First-principles data

With LDA, we obtain for a (100)-oriented surface of theta-alumina (5.7 Å thick film) an ionization potential of 7.29 eV.